Calculated properties

We ran optB88-vdW//rev-vdW-DF2 on the surface step MoBr$_2$* + H* ⟶ MoBr* + HBr* on Mo$_5$Si$_3$(110) terminated by Si (remark: the same calculation in rev-vdW-DF2 missed its lab check; no saddle, and the path may rise further; the top lies below the separated reactants or products) and found that its maximum energy along the proposed reaction path, relative to the separately adsorbed reactants is 2.44 eV.

We ran optB88-vdW//rev-vdW-DF2 on the reaction MoH2Cp2* → MoH2(cyclo[CCHCHCHCH])(Cp)* + H* on Si-terminated tetragonal MoSi2(112) precovered with 4.8 CH3 per nm² (1.65 nm² surface supercell) (remark: the same calculation in rev-vdW-DF2 missed its lab check on clean surfaces' barriers; it binds differently on the clean surface) and found that its difference in gas-referenced transition-state energy between the covered and clean surfaces (covered − clean) is 1.16 eV.

When H$_2$* → 2 H* on O-precovered Rh(211) (7.5 O/nm²) (1.07 nm² surface supercell) is calculated with harmonic transition-state theory on rev-vdW-DF2 (remark: this method missed its lab check on clean surfaces' barriers; any barrier to entering the layer is left out), the log10 of the reactive uptake coefficient at 300 °C, excluding site blocking by the layer is 0.0.

When an O atom (bonded to 4 In; 3.70 Å from the defect) at an O vacancy holding two H (charge +2; as one H on metal and a hydroxyl; the missing O was bonded to 2 In and 1 Ga; nearest metals Ga at 1.9 Å, In at 2.2 Å, In at 2.2 Å, In at 3.4 Å and In at 3.7 Å) in a-In-Ga-O (cation ratio In:Ga = 2:1) is calculated with LAK on r²SCAN geometries (remark: such values missed their lab check; a learned potential made the glass), the C_Q (e²qQ/h) of ¹⁷O is 2.54 MHz.

We ran r²SCAN on a Si dangling bond (backed by two Si and one O) near the interface of HfO2/SiO2 on Si(001) (0.5 Å into the Si from interface 4, the lower (001) face of Si against SiO2, total charge 0, reaction: Si• + H2 → Si-H + H) (remark: one path at one site in one model; the same calculation in HSE06 missed its lab check) and found that its reaction energy for infinitely separated reactants and products is 1.02 eV.

We ran HISS on O interstitial in amorphous In-Ga-Zn-O (In:Ga:Zn = 2:1:3) (at a site where it rests at charge 0 as a peroxide ion, with O bonded to Ga at 1.91 Å, In at 2.38 Å, and O bonded to Zn at 2.01 Å, Zn at 2.02 Å, Zn at 2.15 Å) (remark: a learned potential made the glass; not checked against measurements, and a related check on crystals missed; a single hole may be bound too weakly; one site in one model; includes a lasting rearrangement of the glass) and found that its ε(2-/-) − E$_v$ is 0.83 eV.

We ran rev-vdW-DF2 on an ordered monolayer of the carboxylic acid C12H24O3 (R-COOH → RCOO* + H*, R = 11-hydroxyundecyl, H* on a surface anion) on bare rutile TiO2(110) (2.61 molecules per nm², 1 per cell) (remark: this kind of calculation missed its lab check; sensitive to the slab's thickness; such tilts were far too large) and found that its polar angle of the tail axis measured from the substrate normal is 64 deg.

We ran r²SCAN ΔSCF on an In atom (neighbours O at 2.08, 2.12, 2.14, 2.15 and 2.22 Å; nearest metal Zn at 3.27 Å; 2.44 Å from the defect) at an O vacancy (charge +2; the missing O was bonded to 3 In; nearest metals In at 2.4 Å, In at 2.5 Å, In at 3.0 Å, Zn at 3.1 Å and In at 3.2 Å) in a-InGaZnO (In:Ga:Zn = 3:1:1) (remark: not checked against measurements; a learned potential made the glass; without the cell's charged background, about 0.2 eV higher per unit of positive charge) and found that its In 3d core-level binding energy shift relative to the In average in the defect-free film is 0.34 eV.

When an interstitial B atom ($\mathrm{B_{i}}$) in N1 Zr1 [Fm-3m] (kick-out geometry (lowest energy), B in the N site with the ejected N nearby, 1 N neighbours of B, host N moved off lattice positions) is calculated with r²SCAN, the B LVM energy (lowest of 3 modes, fixed host) is 72 meV, the second-lowest of the three local vibrational mode energies of B (host atoms fixed) is 72 meV and the highest B vibrational frequency ħω in the rigid-lattice approximation is 109 meV.

We ran r²SCAN+rVV10 on the reaction Si-N + CH3OH → Si-OCH3 + H-N of one molecule with one Si-N bond in amorphous SiOCN with 11% H (modelled as Si40O40N18C10H14) (at one 1.72 Å bond picked for a low transition state, with the attacked Si bonded to 1 O and 3 N, and the leaving N to 1 H and 2 Si at angles of 116° and 116° to the bond) (remark: the glass is a bond-switching model) and found that its theoretical E$_g$(Γ) before the molecule arrives is 4.34 eV and its theoretical HOMO–LUMO gap of the reactant-complex cell at Γ is 4.38 eV.

When the reaction Ir(cod)Cp(g) + 67/2 H2O2(g) → Ir(s) + 12 CO2(g) + CO(g) + 42 H2O(g) (cod: 1,5-cyclooctadiene) is calculated with CCSD(T) with measured sublimation enthalpies, the ΔH$_{rxn}$(298 K) is -110.65 eV.

We ran r²SCAN on interstitial H near the interface of Al2O3 on In-terminated InP(001) (0.5 Å into the amorphous Al2O3 from interface 2, the lower cation-terminated (001) face of InP against Al2O3, bonded to 1 O at charge +1, Fermi level at the VBM of InP, against H2 molecules) (remark: one site in one model; includes a wider rearrangement of the stack; not checked against measurements) and found that its formation energy, charge state +1 is -1.55 eV.

We ran HISS on a vacancy on the C sublattice neighboring a Ge-on-Si substitution (VC–GeSi) in 4H-SiC [P6$_3$mc] (hk configuration, Si(h) and C(k) sites, total magnetic moment 0 μ_B for q = +2 and 1 μ_B for q = +1) (remark: the carrier changes its orbital on the way; from an extrapolated curve; such barriers missed their lab check, and real ones can be far lower) and found that its classical thermal barrier for electron capture from the 1D configuration-coordinate model, starting charge state +2 is 0.62 eV.

When a free-standing (001) slab of polar orthorhombic (Pca21) ZrO$_2$ with 2 cation layers (polar axis along c, 2 H$_2$O adsorbed on each surface per 27 Å² cell) is calculated with r²SCAN+rVV10 (remark: not checked against measurements), the energy of the parent bulk crystal relative to the bulk monoclinic (P21/c) phase is 34.8 meV per cation.

We ran RPBE on r²SCAN geometries on Sb diffusing by the vacancy mechanism in Al1 Sc1 [Pm-3m] (Sc-site substitutional–vacancy pair, vacancy also on the Sc site) (remark: not checked against measurements; may not be converged with the cell's size; the host rearranges differently round the pair and the lone vacancy; in the lowest pair an atom of Al has filled the Sc vacancy and left its own site empty) and found that its solute–vacancy binding enthalpy at 0 K (positive when the pair is bound) is 0.76 eV.

We ran r²SCAN on r²SCAN+rVV10 geometries on reacted SiH2Cl2 (split into ClH2Si (on O) and Cl (on Al)) on pristine surface of amorphous Al$_2$O$_3$ (0.90 nm⁻² coverage) (remark: one small patch, and a learned potential made the glass; other products may be lower) and found that its ΔE$_{vac}$ relative to the adsorbate-free surface is 0.15 eV.

When an interstitial Ni in organosilicate glass (SiCOH) with a methyl-to-Si ratio of 1 (total charge +1, E$_F$ halfway between the band edges, sample mean over cells with the metal at each cell's lowest-energy site) is calculated with r²SCAN+rVV10 on r²SCAN geometries (remark: not checked against measurements; the glass is a bond-switching model), the E$_{sol}$ vs. bulk Ni is 2.65 eV and the insertion energy relative to an isolated Ni atom is -2.20 eV.

We ran r²SCAN on PBEsol geometries on randomly placed interstitial O atoms in Si2 Ti1 [Cmcm] (3.0 per 100 lattice sites, begun on the site that a later DFT search found) and found that its DOS at E$_F$ is 0.27 states/(eV atom).

We ran PBEsol ΔSCF on HSE06 geometries on an O atom (bonded to 1 Zn at 1.95 Å and 3 In at 2.17 to 2.24 Å; 2.7 Å from the defect's centre; 5.6 Å into the amorphous In3GaZn2O8 from the interface) at an O vacancy with added N (charge -1; 6.8 Å into the amorphous In3GaZn2O8 from the interface) in a stack of non-crystalline Al$_2$O$_3$ layer over a non-crystalline In$_3$GaZn$_2$O$_8$ underlayer (remark: atoms' shifts narrowly missed their lab check; one small model of the interface; includes a wider rearrangement of the stack) and found that its O 1s binding energy shift with respect to the same atom without the defect is -0.38 eV, its initial-state term of ΔE$_B$(O 1s) relative to the same atom in the defect-free model is -0.36 eV and its final-state term of ΔE$_B$(O 1s) relative to the same atom in the defect-free model is -0.02 eV.

When the metathesis reaction SiHCl(CH$_2$CH$_3$)$_2$ + Zn(C$_2$H$_5$)$_2$ → SiH(CH$_2$CH$_3$)$_3$ + Zn(C$_2$H$_5$)Cl in the gas phase is calculated with ωB97X-D3(BJ), the distance between the Si and Cl atoms of the reacting bond in the first reactant is 2.07 Å, the Mayer bond order of the reacting Si-Cl bond in the first reactant is 1.09, the Hirshfeld partial charge on the Si atom of the first reactant is 0.36 e, the Zn–C bond length (reacting bond, second reactant) is 1.96 Å, the Mayer bond order of the reacting Zn-C bond in the second reactant is 0.97 and the Hirshfeld partial charge on the Zn atom of the second reactant is 0.48 e.

When a free-standing 1.68 nm thick (10-10) film of Pd2 Si1 [P-62m] ([1-210] transport at 300 K, 21 atomic layers, two Pd-terminated surfaces with an as-cut outer Pd–Si interlayer distance of 0.34 Å) is calculated with PBEsol + non-self-consistent spin-orbit coupling on rescaled r²SCAN geometries (remark: not checked against measurements), the conductance per unit width in the ballistic limit (Fermi energy shifted by -0.2 eV) is 7.53 G₀/nm, the conductance per unit width in the ballistic limit (Fermi energy shifted by -0.1 eV) is 6.09 G₀/nm, the conductance per unit width in the ballistic limit (Fermi energy shifted by +0.1 eV) is 5.77 G₀/nm and the conductance per unit width in the ballistic limit (Fermi energy shifted by +0.2 eV) is 6.17 G₀/nm.

We ran r²SCAN on cleavage on the (110) plane of CuBe [Pm-3m] (remark: this method missed its lab check; leaves out plastic flow and lattice trapping) and found that its ideally brittle (Griffith) mode I toughness, minimised over crack front orientation is 0.88 MPa m^0.5 and its mode I critical stress intensity factor from the Griffith criterion, maximized over crack-front directions is 1.03 MPa m^0.5.

We ran r²SCAN with half a core hole on an O atom (neighbours Ga at 1.91 Å (which has 4 O), Ga at 1.95 Å (4 O), In at 2.15 Å (5 O); 1.7 Å from the defect) at an O vacancy (charge +2; the missing O was bonded to 1 In and 2 Ga; nearest metals Ga at 1.8 Å, In at 2.1 Å, Ga at 2.6 Å, Ga at 3.2 Å and In at 3.3 Å) in a-In-Ga-O (cation ratio In:Ga = 1:2) (convolved with a 1 eV broadening function, energies calibrated on the observed peak of ZnO) (remark: not checked against measurements; a learned potential made the glass; includes a lasting rearrangement of the glass) and found that its absolute height of the 1st of 3 peaks in the oxygen K-edge absorption spectrum is 1.23 Mb, its O K-edge XAS intensity at the top of peak 2 of 3 (as a cross section) is 0.99 Mb and its O K-edge XANES peak cross-section (peak 3 of 3) is 0.54 Mb.

We ran HSE06 on an O vacancy with 2 F atoms added near the interface between orthorhombic HfO$_2$(100) and amorphous SiO$_2$ (0.3 Å beyond interface 1, inside orthorhombic HfO$_2$) (remark: one site in one model; this method missed its lab check) and found that its Fermi contact coupling of 17O at the atom carrying the most spin, charge state +1 is -47.6 MHz.

When Bi at the Σ13 (320)[001] symmetric tilt grain boundary in fcc Cu (one solute atom per 0.69 nm²) is calculated with GGA-PBEsol (remark: the same calculation in r2SCAN missed its lab check), the E$_{seg}$,min (from a bulk Cu substitutional site, negative if bound) is -1.47 eV.

We ran optB86b-vdW on r²SCAN geometries on an Os-on-Si substitution (OsSi) in Rh1 Si1 [Pnma] (remark: not checked against measurements) and found that its solution energy of Os relative to bulk Os and bulk Si is 4.28 eV.

We ran r²SCAN on rutile GeO$_2$ (P42/mnm) containing 2.2×10²¹ cm⁻³ substitutional Ce on Ge sites (6.25% site fraction) (neutral dopants in periodic images, cell of undoped host at r2SCAN, D$_{2h}$, no SOC) (remark: not checked against measurements; another form is close in energy, and other methods may prefer it) and found that its dopant-induced VB edge shift (host-core reference) is 0.016 eV, its Bloch character retained by the valence band edge is 95 %, its Ce-projected weight of the valence-band edge is 0.1 %, its conduction-band shift ΔE$_c$ relative to the undoped crystal, aligned at the host cores is 0.377 eV, its Bloch character retained by the conduction band edge is 83 % and its Ce character of the CBM is 0.4 %.

When transfer of a N(CH$_3$)$_2$ ligand from adsorbed Al(N(CH$_3$)$_2$)2(Cp) to the Al-terminated Ni$_2$Al$_3$(10-11) surface, leaving Al(N(CH$_3$)$_2$)(Cp)* is calculated with RPBE//rev-vdW-DF2 (remark: an adsorbate's ring lies on the surface, and has nearly left its metal), the activation barrier relative to the adsorbed reactant is 0.86 eV.

We ran GGA-PBEsol on an ordered alloy with Sn on 1 of 16 W sites in W [Im-3m] (W$_{15}$Sn (Pm-3m), neutral cell, [100] uniaxial tension with lateral and shear stresses relaxed) and found that its σ$_{true}$ (tension, ε = 15%) is 22.5 GPa and its σ$_{true}$ (tension, ε = 17.5%) is 21.6 GPa.

When near-interface O vacancy in Al$_2$O$_3$/Si(001) (1.0 Å on the Al$_2$O$_3$ side of interface 2, the lower Si(001)/Al$_2$O$_3$ interface, site bonded to 2 Al, 1 Si) is calculated with HISS (remark: one site in one model; a nearby site is lower; a lower state of another sort isn't counted; a lower structure may be missing; the same calculation in HSE06 missed its lab check), the spacing of the (q/q−1) and (q+1/q) charge transition levels, U_eff = ε(q/q−1) − ε(q+1/q), at q = +1 is -0.68 eV.

We ran one-shot HSE06 on r²SCAN+rVV10 orbitals and geometries on a free-standing (101)-oriented anatase TiO$_2$ film (I41/amd, 6 cation layers thick) (p(2×1), clean surfaces, 1 Ge on Ti sites per 39 Å², dopants in the top cation layer) (remark: the same calculation in r2SCAN+rVV10 missed its lab check) and found that its segregation energy of Ge from the film's middle, negative if favorable is 0.054 eV per Ge.

When a Ga atom (bonded to 4 O; 3.10 Å from the defect) at interstitial H (charge -1; as H on metal; nearest metals Zn at 1.5 Å, Zn at 2.0 Å, Zn at 2.7 Å, Zn at 2.8 Å and Zn at 3.0 Å) in a-Ga-Zn-O (cation ratio Ga:Zn = 1:5) is calculated with LAK on r²SCAN geometries (remark: such values missed their lab check; a learned potential made the glass; usually not the lowest form at this charge), the ⁷¹Ga quadrupole coupling constant (C_Q) is 6.7 MHz.